Relaxed structures from a DFT study of the etch step (*Si)3Si(CH3) + HCl(g) → (*Si)2SiCl(CH3) + *SiH (HCl breaking the Si-Si back bond) on Si(111), with one H on each top Si atom

They can include metastable forms, forms that only their symmetry keeps from distorting, and reference structures, such as a clean host or a free molecule. Many lattices were held, and may come from another functional. Learned potentials proposed many of the starting structures, and made any amorphous part.

A slab (1 C, 1 Cl, 21 H and 54 Si atoms), relaxed in r2SCAN+rVV10 with the first 27 atoms held:
77
Lattice="11.531 0 0 -5.7655 9.9861 0 0 0 25" pbc="T T F"
H 1.922 1.11 6
H 5.765 1.11 6
H 9.609 1.11 6
H 0 4.438 6
H 3.844 4.438 6
H 7.687 4.438 6
H -1.922 7.767 6
H 1.922 7.767 6
H 5.766 7.767 6
Si 1.922 1.11 7.496
Si 5.765 1.11 7.496
Si 9.609 1.11 7.496
Si 0 4.438 7.496
Si 3.844 4.438 7.496
Si 7.687 4.438 7.496
Si -1.922 7.767 7.496
Si 1.922 7.767 7.496
Si 5.766 7.767 7.496
Si 0 0 8.28
Si 3.844 0 8.28
Si 7.687 0 8.28
Si -1.922 3.329 8.28
Si 1.922 3.329 8.28
Si 5.766 3.329 8.28
Si -3.844 6.657 8.28
Si 0 6.657 8.28
Si 3.844 6.657 8.28
Si 0 0 10.628
Si 3.843 -0.001 10.628
Si 7.689 -0.001 10.629
Si -1.921 3.328 10.629
Si 1.922 3.329 10.627
Si 5.767 3.328 10.627
Si -3.843 6.656 10.628
Si 0.001 6.655 10.627
Si 3.844 6.656 10.627
Si 0.002 2.218 11.414
Si 3.845 2.219 11.41
Si 7.689 2.218 11.418
Si -1.921 5.546 11.414
Si 1.924 5.546 11.413
Si 5.766 5.546 11.411
Si -3.843 8.875 11.414
Si 0.001 8.874 11.41
Si 3.845 8.874 11.413
Si 0.002 2.218 13.764
Si 3.838 2.233 13.759
Si 7.695 2.222 13.771
Si -1.918 5.545 13.765
Si 1.935 5.54 13.763
Si 5.758 5.54 13.759
Si -3.842 8.874 13.765
Si 0.003 8.865 13.759
Si 3.847 8.875 13.763
Si 1.924 1.107 14.523
Si 5.761 1.105 14.495
Si 9.616 1.105 14.53
Si 0.006 4.437 14.524
Si 7.687 4.444 14.526
Si -1.92 7.764 14.526
Si 1.928 7.762 14.523
Si 5.768 7.761 14.523
Si 3.848 4.438 14.568
H 1.923 1.106 16.019
H 5.737 1.082 15.999
H 9.617 1.103 16.024
H 0 4.432 16.02
H 7.692 4.45 16.02
H -1.915 7.766 16.021
H 1.923 7.772 16.019
H 5.764 7.763 16.019
C 3.839 4.435 16.452
H 2.95 3.918 16.827
H 4.727 3.932 16.849
H 3.827 5.457 16.841
H 6.888 1.728 17.273
Cl 7.49 2.19 18.313

A slab (1 C, 1 Cl, 21 H and 54 Si atoms), relaxed in r2SCAN+rVV10 with the first 27 atoms held:
77
Lattice="11.531 0 0 -5.7655 9.9861 0 0 0 25" pbc="T T F"
H 1.922 1.11 6
H 5.765 1.11 6
H 9.609 1.11 6
H 0 4.438 6
H 3.844 4.438 6
H 7.687 4.438 6
H -1.922 7.767 6
H 1.922 7.767 6
H 5.766 7.767 6
Si 1.922 1.11 7.496
Si 5.765 1.11 7.496
Si 9.609 1.11 7.496
Si 0 4.438 7.496
Si 3.844 4.438 7.496
Si 7.687 4.438 7.496
Si -1.922 7.767 7.496
Si 1.922 7.767 7.496
Si 5.766 7.767 7.496
Si 0 0 8.28
Si 3.844 0 8.28
Si 7.687 0 8.28
Si -1.922 3.329 8.28
Si 1.922 3.329 8.28
Si 5.766 3.329 8.28
Si -3.844 6.657 8.28
Si 0 6.657 8.28
Si 3.844 6.657 8.28
Si 0.001 0 10.628
Si 3.844 -0.001 10.629
Si -1.921 3.327 10.628
Si 1.923 3.328 10.628
Si 5.765 3.327 10.627
Si -3.843 6.657 10.629
Si 0.004 6.655 10.629
Si 3.845 6.656 10.628
Si 1.921 9.982 10.626
Si 0.002 2.218 11.414
Si 3.845 2.218 11.415
Si 7.688 2.216 11.407
Si -1.92 5.547 11.412
Si 1.926 5.545 11.415
Si 5.767 5.546 11.413
Si -3.843 8.876 11.416
Si 0 8.874 11.414
Si 3.845 8.876 11.411
Si 0.003 2.217 13.765
Si 3.845 2.23 13.764
Si 7.689 2.206 13.756
Si 1.938 5.539 13.765
Si 5.752 5.544 13.764
Si -1.912 5.55 13.763
Si -3.843 8.875 13.767
Si 0.002 8.873 13.765
Si 3.844 8.874 13.76
Si 1.928 1.109 14.525
Si 5.763 1.107 14.521
Si 9.613 1.106 14.524
Si 0.008 4.437 14.523
Si 7.689 4.432 14.489
Si -1.921 7.767 14.529
Si 1.924 7.762 14.523
Si 5.764 7.766 14.524
Si 3.848 4.434 14.576
H 1.923 1.108 16.021
H 5.773 1.109 16.017
H 9.607 1.108 16.019
H -0.002 4.437 16.019
H 7.7 4.392 15.993
H -1.918 7.763 16.024
H 1.927 7.768 16.019
H 5.752 7.775 16.017
C 3.853 4.438 16.462
H 4.724 3.9 16.847
H 3.887 5.461 16.848
H 2.953 3.953 16.852
H 7.498 5.639 17.283
Cl 7.37 6.392 18.319

A slab (1 C, 1 Cl, 21 H and 54 Si atoms), relaxed in r2SCAN+rVV10 with the first 27 atoms held:
77
Lattice="11.531 0 0 -5.7655 9.9861 0 0 0 25" pbc="T T F"
H 1.922 1.11 6
H 5.765 1.11 6
H 9.609 1.11 6
H 0 4.438 6
H 3.844 4.438 6
H 7.687 4.438 6
H -1.922 7.767 6
H 1.922 7.767 6
H 5.766 7.767 6
Si 1.922 1.11 7.496
Si 5.765 1.11 7.496
Si 9.609 1.11 7.496
Si 0 4.438 7.496
Si 3.844 4.438 7.496
Si 7.687 4.438 7.496
Si -1.922 7.767 7.496
Si 1.922 7.767 7.496
Si 5.766 7.767 7.496
Si 0 0 8.28
Si 3.844 0 8.28
Si 7.687 0 8.28
Si -1.922 3.329 8.28
Si 1.922 3.329 8.28
Si 5.766 3.329 8.28
Si -3.844 6.657 8.28
Si 0 6.657 8.28
Si 3.844 6.657 8.28
Si 0.002 0 10.627
Si 3.844 0 10.629
Si -1.922 3.328 10.628
Si 1.924 3.327 10.627
Si 5.767 3.327 10.627
Si 0.002 6.656 10.628
Si 3.846 6.657 10.627
Si 7.687 6.656 10.629
Si 1.923 9.985 10.628
Si 0.001 2.218 11.413
Si 3.846 2.22 11.415
Si 7.689 2.217 11.415
Si -1.921 5.547 11.413
Si 1.926 5.545 11.408
Si 5.765 5.545 11.415
Si -3.843 8.876 11.415
Si 0.001 8.875 11.414
Si 3.846 8.876 11.412
Si 0.003 2.213 13.763
Si 3.847 2.234 13.764
Si 7.689 2.218 13.766
Si -1.922 5.547 13.764
Si 1.942 5.535 13.756
Si 5.754 5.538 13.764
Si -3.843 8.876 13.766
Si 0.001 8.876 13.765
Si 3.852 8.876 13.762
Si 1.93 1.111 14.524
Si 5.765 1.11 14.525
Si 9.611 1.108 14.527
Si 0.007 4.437 14.509
Si 7.686 4.438 14.525
Si -1.921 7.766 14.524
Si 1.928 7.761 14.507
Si 5.769 7.759 14.524
Si 3.847 4.436 14.588
H 1.924 1.11 16.02
H 5.768 1.108 16.021
H 9.613 1.106 16.022
H 0.009 4.432 16.007
H 7.69 4.438 16.021
H -1.919 7.765 16.02
H 1.935 7.762 16.005
H 5.766 7.764 16.02
C 3.838 4.441 16.486
H 3.789 3.421 16.877
H 4.744 4.911 16.878
H 2.978 4.993 16.874
H 0.359 6.479 17.164
Cl 0.141 6.614 18.418

A slab (1 C, 1 Cl, 21 H and 54 Si atoms), relaxed in r2SCAN+rVV10 with the first 27 atoms held:
77
Lattice="11.531 0 0 -5.7655 9.9861 0 0 0 25" pbc="T T F"
H 1.922 1.11 6
H 5.765 1.11 6
H 9.609 1.11 6
H 0 4.438 6
H 3.844 4.438 6
H 7.687 4.438 6
H -1.922 7.767 6
H 1.922 7.767 6
H 5.766 7.767 6
Si 1.922 1.11 7.496
Si 5.765 1.11 7.496
Si 9.609 1.11 7.496
Si 0 4.438 7.496
Si 3.844 4.438 7.496
Si 7.687 4.438 7.496
Si -1.922 7.767 7.496
Si 1.922 7.767 7.496
Si 5.766 7.767 7.496
Si 0 0 8.28
Si 3.844 0 8.28
Si 7.687 0 8.28
Si -1.922 3.329 8.28
Si 1.922 3.329 8.28
Si 5.766 3.329 8.28
Si -3.844 6.657 8.28
Si 0 6.657 8.28
Si 3.844 6.657 8.28
Si 0 0 10.628
Si -1.921 3.327 10.628
Si 1.924 3.327 10.628
Si 5.767 3.328 10.627
Si 0.003 6.656 10.627
Si 3.846 6.657 10.628
Si 7.684 6.657 10.627
Si -1.921 9.985 10.628
Si 1.922 9.984 10.629
Si 0.002 2.219 11.416
Si 3.847 2.218 11.412
Si 7.689 2.217 11.414
Si -1.923 5.548 11.406
Si 1.927 5.545 11.411
Si 5.765 5.545 11.416
Si -3.843 8.875 11.413
Si 0.001 8.874 11.413
Si 3.845 8.876 11.416
Si 0.005 2.21 13.769
Si 3.847 2.229 13.761
Si 7.69 2.216 13.764
Si 1.944 5.542 13.76
Si 5.755 5.539 13.766
Si -1.93 5.552 13.754
Si -3.843 8.875 13.763
Si 0.002 8.875 13.764
Si 3.847 8.874 13.767
Si 1.934 1.107 14.525
Si 5.765 1.108 14.522
Si 9.61 1.107 14.53
Si 0.002 4.444 14.487
Si 7.686 4.437 14.521
Si -1.92 7.767 14.523
Si 1.924 7.762 14.523
Si 5.769 7.761 14.525
Si 3.847 4.432 14.577
H 1.936 1.1 16.019
H 5.769 1.106 16.018
H 9.611 1.11 16.026
H 7.703 4.436 16.018
H -0.018 4.483 15.99
H -1.921 7.761 16.018
H 1.922 7.762 16.019
H 5.77 7.766 16.02
C 3.841 4.431 16.462
H 2.973 3.889 16.849
H 4.742 3.946 16.849
H 3.808 5.453 16.85
H 0.165 3.312 17.331
Cl 0.494 2.653 18.388

A slab (1 C, 1 Cl, 21 H and 54 Si atoms), relaxed in r2SCAN+rVV10 with the first 27 atoms held:
77
Lattice="11.531 0 0 -5.7655 9.9861 0 0 0 25" pbc="T T F"
H 1.922 1.11 6
H 5.765 1.11 6
H 9.609 1.11 6
H 0 4.438 6
H 3.844 4.438 6
H 7.687 4.438 6
H -1.922 7.767 6
H 1.922 7.767 6
H 5.766 7.767 6
Si 1.922 1.11 7.496
Si 5.765 1.11 7.496
Si 9.609 1.11 7.496
Si 0 4.438 7.496
Si 3.844 4.438 7.496
Si 7.687 4.438 7.496
Si -1.922 7.767 7.496
Si 1.922 7.767 7.496
Si 5.766 7.767 7.496
Si 0 0 8.28
Si 3.844 0 8.28
Si 7.687 0 8.28
Si -1.922 3.329 8.28
Si 1.922 3.329 8.28
Si 5.766 3.329 8.28
Si -3.844 6.657 8.28
Si 0 6.657 8.28
Si 3.844 6.657 8.28
Si -0.005 0.016 10.624
Si 7.692 0.017 10.625
Si -1.922 3.342 10.629
Si 1.933 3.331 10.633
Si 5.752 3.329 10.633
Si 0.034 6.628 10.649
Si 7.654 6.625 10.649
Si 3.844 6.666 10.649
Si -1.924 9.926 10.571
Si 3.842 2.138 11.302
Si 0.002 2.238 11.415
Si 7.685 2.239 11.415
Si -1.921 5.559 11.423
Si -3.851 8.865 11.359
Si 0.007 8.869 11.359
Si 3.844 8.894 11.422
Si 1.97 5.533 11.512
Si 5.719 5.531 11.512
Si 3.844 2.158 13.609
H 3.845 3.639 13.74
Si -3.804 8.96 13.68
Si -0.038 8.96 13.68
Si 0.004 2.279 13.767
Si 7.683 2.28 13.767
Si -1.921 5.591 13.776
Si 3.844 8.939 13.775
Si 1.935 5.638 13.912
Si 5.755 5.639 13.911
Si 1.932 1.163 14.485
Si 5.758 1.162 14.484
Si 9.61 1.174 14.527
Si -1.921 7.829 14.49
Si 1.848 7.906 14.497
Si 5.841 7.907 14.498
Si -0.003 4.488 14.576
Si 7.694 4.488 14.577
Si 3.846 5.247 15.285
H 1.974 1.093 15.974
H 5.717 1.092 15.973
H 9.61 1.162 16.023
H -1.921 7.872 15.985
H 1.73 8.021 15.98
H 5.96 8.021 15.981
H -0.066 4.44 16.07
H 7.758 4.44 16.071
Cl 3.848 3.497 16.453
H 3.846 7.483 16.54
C 3.845 6.419 16.764
H 2.959 6.191 17.365
H 4.73 6.19 17.366
